First-principles data

monoclinic hafnia (P2₁/c), Mg_Hf, charge -1, spin 1/2, about C1 symmetry, nucleus: Hf with 7 O at 2.03 to 2.22 Å, 2.16 Å from the atom with the most spin / PBEsol on HSE06 geometries (remark: this charge is never the stable one; the isotropic part lacks core polarization) / ¹⁷⁷Hf isotropic hyperfine parameter a_iso: -15.1 MHz / dipolar ¹⁷⁷Hf hyperfine coupling constant T (A∥ = a_iso + 2T): -0.52 MHz